Computed values

## pristine C54 TiSi₂(001), surface Ti atom (bonded to 7 Si, and to C of the adsorbate; level with the adsorbate-free surface's top heavy atom) beside intact adsorbed BMe3, coverage 0.64 per nm²
r2SCAN ΔSCF on r2SCAN+rVV10 geometries results
remark: its lab check passed, but had no case like this; the thin slab distorts; the surface is metastable, as it has a lower form; a bond of the surface opens
Ti 2p3/2 core-level shift with respect to the substrate line: 0.61 eV
Ti 2p3/2 XPS shift due to initial-state effects, measured from the substrate's own peak: 1.01 eV
final-state component of the Ti 2p3/2 CLS (referenced to the substrate line): -0.40 eV

## antipolar Pbca phase of Hf₀.₅Zr₀.₅O₂ with Sc and P substituted on 6.25% and 6.25% of the cation sites, respectively, stress-free, one quasi-random Hf14Zr14Sc2P2O64 cell
DFT-PBEsol results
remark: not checked against measurements
theoretical VBM–CBM gap (counting any defect levels): 3.46 eV

## *O₃ → *O₂ + *O on CH₂CHCH₂*-precovered Ir(211), 1.8 CH₂CHCH₂* nm⁻², 1.09 nm² cell
rev-vdW-DF2 results
remark: not checked against measurements; a stray imaginary mode, so a lower structure may lie near; an adsorbed state may be short-lived; it may split as it lands
ΔEr (each adsorbed species calculated separately): -2.83 eV

## otherwise H-terminated diamond(110), reaction SiH3* → SiH2* + H* (decomposition of an adsorbed fragment; the group's H moves to a surface C atom that is bonded to its site) at two bonded surface atoms (C-SiH3 and bare C), 1.07 nm² cell
r2SCAN+rVV10 results
remark: the reference surface relaxed to a lower form
Δμ⊥ per cell (TS minus unreacted surface, positive toward vacuum): -0.02 e Å
outward dipole moment change of the cell, from the pre-step surface to the adsorbed products: 0.01 e Å

## monoclinic InGaZnO₄ (indium gallium zinc oxide) (P2/m, monoclinic), complex formed by N replacing O and a Zn antisite on the Ga site, with its cations ordered, on the O site with 2 Ga + 2 Zn neighbours at a mean 2.03 Å, net spin 1 μB at charge -1 and 0 μB at charge -2
HISS results
remark: the pair isn't bound at some charges; such values missed their lab check
Franck–Condon shift dFC in charge state -1, from the geometry of charge state -2: 1.32 eV
Huang–Rhys factor for lattice relaxation after the charge-state change -2 → -1, evaluated in charge state -1: 58
effective phonon frequency ħΩ for charge state -1 in the -1/-2 configuration coordinate diagram: 20 meV
Franck–Condon shift dFC in charge state -2, from the geometry of charge state -1: 1.41 eV
Huang–Rhys factor for lattice relaxation after the charge-state change -1 → -2, evaluated in charge state -2: 53
effective phonon frequency ħΩ for charge state -2 in the -1/-2 configuration coordinate diagram: 23 meV

## amorphous indium gallium zinc oxide with an atomic ratio of In:Ga:Zn = 1:4:1, Ga atom (bonded to 4 O; 3.31 Å from the defect) at interstitial H (charge -1; as H on metal; nearest metals Ga at 1.6 Å, Ga at 1.8 Å, Zn at 2.8 Å, Ga at 3.1 Å and In at 3.2 Å)
DFT-r2SCAN results
remark: not checked against measurements; a learned potential made the glass; usually not the lowest form at this charge; without the cell's charged background, about 0.2 eV higher per unit of positive charge; with the core hole its sign may differ
Ga 1s binding energy shift in the initial-state approximation, relative to the Ga mean in the pristine film: 0.38 eV
initial-state contribution to the Ga 1s binding energy shift, referenced to the same atom with no defect present: -0.01 eV

## amorphous indium gallium zinc oxide with an atomic ratio of In:Ga:Zn = 1:3:6, O atom (bonded to 2 Ga and 2 Zn; 2.97 Å from the defect) at an O vacancy holding one H (charge +1; as H on metal; the missing O was bonded to 2 Ga and 2 Zn; nearest metals Zn at 1.8 Å, Ga at 1.9 Å, Ga at 2.4 Å, Zn at 2.4 Å and Ga at 3.5 Å)
HSE06 on r2SCAN geometries results
remark: such values missed their lab check; a learned potential made the glass
¹⁷O NMR quadrupolar coupling parameter C_Q: -2.39 MHz

## interstitial O near the interface of amorphous Al2O3 on amorphous SiO2, 0.1 Å into the amorphous SiO2 from interface 2, bonded to 1 Al + 1 O at charge +1, bonded to 3 Al at charge -2
DFT-HSE06 results
remark: one site in one model
M_tot (spin) for charge state -1: 1 μ_B
nearest-neighbor distance of the O atom, to Al, charge state -1: 1.758 angstrom
intrinsic atomic orbital charge, O atom, q = -1: -0.92 e
largest Hirshfeld atomic magnetic moment, on O, in charge state -1: 0.51 μ_B

## amorphous indium gallium zinc oxide with an atomic ratio of In:Ga:Zn = 3:1:1, O atom (bonded to 1 In and 2 Ga; 3.02 Å from the defect) at an O vacancy (charge 0; the missing O was bonded to 3 In and 1 Zn; nearest metals In at 1.8 Å, In at 2.1 Å, Zn at 2.4 Å, In at 2.4 Å and Ga at 2.9 Å)
DFT-r2SCAN results
remark: not checked against measurements; a learned potential made the glass; with the core hole its sign may differ
O 1s binding energy shift in the initial-state approximation, relative to the O mean in the pristine film: -0.01 eV
initial-state contribution to the O 1s binding energy shift, referenced to the same atom with no defect present: 0.29 eV

## reactant complex of the gas-phase ligand exchange Ru(acac)2(CO)2 + Al(CH3)2Cl → Ru(acac)Cl(CO)2 + Al(acac)(CH3)2, singlet; acac: acetylacetonate
PW6B95-D3(BJ)//ωB97X-D3(BJ) results
remark: not checked against measurements
enthalpy change from the free reactants at 298 K: -98.6 kJ mol⁻¹

## precursor complex in the gas-phase ligand metathesis of Sc(CH₃)Br₂ with Al(CH₃)₃ giving Sc(CH₃)₂Br and Al(CH₃)₂Br, singlet
r2SCAN-D4//ωB97X-D3(BJ) results
remark: not checked against measurements
enthalpy change from the free reactants at 298 K: -174.5 kJ mol⁻¹

## single Mg atom adsorbed on Cu(111)
transition-state theory on r2SCAN+rVV10 results
remark: this method missed its lab check on barriers; only a scale, as the barrier is under 3 kT
hopping rate per path in the easiest direction at 25 °C: 8e+11 s⁻¹
hopping rate per path in the easiest direction at 100 °C: 9.6e+11 s⁻¹
hopping rate per path in the easiest direction at 250 °C: 1.2e+12 s⁻¹
hopping rate per path in the easiest direction at 400 °C: 1.3e+12 s⁻¹